Calculated properties

Crystal, Space group, Case, Theory, Calculated Eg [eV]
cubic NbBaO₃, -, ε_biax = +1% in the (111) plane, SCAN+rVV10, 0.0
PbSi₅CGe₅, P3m1, -, MS0, 0.0
Cl, Cmce, at 6 gigapascals, HSE06+D3, 4.1
Ga₃In₅Te₄Se₄, P3m1, -, HSE06+D3, 0.7
Ag₂Mg₂Sr₃P₄, P3̄m1, -, DFT (PBEsol), 0.2
PdHBr₆, C2/m, -, vdW-DF, 0.0
Ni2CuIn5, Imm2, -, r2SCAN+rVV10, 0.0
In₂B₂Al₃As₇, R3m, -, HSE03, 0.0